{"compound": "ilmenite nickel titanate", "system": "As-on-Ni substitution (As_Ni), 1 out of 8", "method": "BEEF-vdW", "remark": "not the ground state", "net magnetic moment of the simulation cell (spin only) [Bohr magnetons]": 13, "largest local magnetic moment (spin contribution) [Bohr magnetons]": 1.484}
{"compound": "Hf₂CoNi₃Si₄", "space_group": "P4̄m2", "system": "Bi-on-Si substitution (Bi_Si) (next to 2 Co, 2 Ni and 1 Si), 6.25% Bi doping", "method": "PBEsol", "remark": "doubtful", "net magnetic moment of the simulation cell (spin only) [Bohr magnetons]": 2.179}
{"compound": "Al₃B₅N₅P₃", "space_group": "Cm", "system": "neutral native B interstitial (Bᵢ), supercell of 32 atoms", "method": "r2SCAN-L", "remark": "doubtful", "net magnetic moment of the simulation cell (spin only) [Bohr magnetons]": 0.010, "largest local magnetic moment (spin contribution) [Bohr magnetons]": 0.008}
{"compound": "gallium(III) sulfide", "space_group": "Cm", "system": "Ge-on-Ga substitution (Ge_Ga) (site 4 of 4), 1 out of 12", "method": "r2SCAN+D3(BJ)", "net magnetic moment of the simulation cell (spin only) [Bohr magnetons]": 1, "largest local magnetic moment (spin contribution) [Bohr magnetons]": 0.188}